First-principles data

Formula	Symmetry	System	experiment	Method	Remark	Result
anatase HfO2	I4_1/amd	+0.5% biaxial strain in the (001) plane	-	vdW-DF	-	CBM effective mass 0.63 m_0
Ta3NbC4	P4/mmm	-	-	rev-vdW-DF2	-	N(E) within ~0.2 eV of EF 0.334 states/eV per atom
ZnSiO3	R32	-	-	SevenNet-0 (machine-learned potential)	-	lowest zone-centre optic mode frequency (negative when imaginary) 72.97 1/cm
RbLaS2	R-3m	+1.2% biaxial strain in the (10-10) plane	-	r²SCAN	-	ε(0) 12.2
LaZn5	P6/mmm	-1.6% biaxial strain in the (0001) plane	unstrained LaZn5 (D2d, P6/mmm): a = 5.44, c = 4.24 Å	PBEsol	-	a 5.268 Å; c-axis length 4.243 Å; volumetric mass density 7.587 g/cm3; mean NN distance 2.682 Å; minimum first-shell distance around Zn 2.610 Å; longest Zn bond length in the first coordination shell 2.634 Å
gamma-GaSe	-	+2% biaxial strain in the (0001) plane	unstrained GaSe (γ, R3m): highest zone-centre phonon = 307.4 cm⁻¹ (single crystal, 298 K, A1 mode, Raman scattering)	PET-MAD-S 1.6+D3(BJ) (machine-learned potential)	without LO-TO splitting	highest phonon wavenumber at q = 0 (without LO–TO splitting) 298 1/cm
CaCdHg6S8	P-42m	-	-	SevenNet-0 (machine-learned potential)	-	cell volume per atom 27.6 Å³ per atom
MoGa	P213	on the lattice of MoSi	-	LDA+SOC	-	N(E) within ~0.2 eV of EF 0.648 states/eV per atom
CdCl2	R-3m	-	-	r2SCAN+rVV10	-	bulk modulus K 24 GPa
Ba2ZrTiO6	Amm2	+1% uniaxial strain along [100], other dimensions held	-	LDA+U	-	calculated smallest direct gap 3.232 eV
GaAl4Sb5	R3m	-	-	r2SCAN+D3(BJ)	-	lowest zone-centre optic mode frequency (negative when imaginary) 36.96 1/cm
Ba2PbTiO6	Fm-3m	-	-	r2SCAN+rVV10	-	Poisson's ratio (Hill) 0.252; polycrystalline longitudinal elastic wave velocity vl 6.133 km s⁻¹; transverse sound velocity vt of the polycrystalline aggregate 3.531 km s⁻¹; Debye temperature from elastic constants 484.5 K